compound & symmetry & functional & result \\
\hline
NiGeAs & Pmn2$_{1}$ & r²SCAN & magnetic moment 0.0 μB per atom \\
Mg$_{2}$FeRu$_{3}$Os$_{2}$Si$_{8}$ & P-1 & r2SCAN+rVV10 & magnetic moment 0.0 μB per atom \\
ThHf$_{2}$N$_{4}$ & Pnma & HSE06 & theoretical least direct gap 1.05 eV; theoretical band gap with spin-orbit coupling 1.04 eV \\
CuSi$_{2}$P$_{3}$ & Cc & the study of doping limits (r2SCAN, against HSE06's band edges) & p-type doping limit above the valence-band top -0.46 eV; n-type doping limit below the conduction-band bottom -0.36 eV \\
Rb$_{4}$LiSc$_{2}$CuP$_{4}$ & P-42m & HSE06 & theoretical band gap 2.1 eV \\
CaAu$_{3}$Cd$_{2}$ (11-20) surface & P6$_{3}$/mmc & r²SCAN & surface energy 0.8 J/m² \\
Ba2MnO3 & Pnma & r2SCAN+U & magnetic moment 0.0 μB per atom \\
Mg$_{2}$Cu & P6$_{2}$22 & r²SCAN & bulk modulus 61 GPa \\
Mg$_{11}$Cd$_{6}$Zn$_{12}$SnSe$_{30}$ & P1 & HSEsol & formation energy -1.0 eV per atom \\
Nb$_{3}$PdPt$_{6}$Au$_{2}$ & Cm & r²SCAN & volume 16 Å³ per atom \\
Li$_{3}$Zn$_{2}$SbO$_{6}$ & C2/m & HSE06 & theoretical least direct gap 4.71 eV; theoretical band gap with spin-orbit coupling 4.55 eV \\
Cs2K3Li3BaCaNi2As4S4 & P-1 & r2SCANh & formation energy -1.2 eV per atom \\
FrLi$_{2}$Al$_{6}$Sb$_{3}$Te$_{6}$ & P-4m2 & r2SCAN+D4 & density 4.52 g/cm³; energy above competing phases 30 meV/atom \\
TlGa$_{3}$O$_{6}$ & Pna2$_{1}$ & r²SCAN & magnetic moment 0.0 μB per atom \\
W(AsO$_{3}$)(AsO$_{4}$) & C2 & r2SCAN+U & mass that the first step gives off as O2 3.6 % \\
SnMo$_{6}$S$_{8}$ & R-3 & r²SCAN & magnetic moment 0.0 μB per atom \\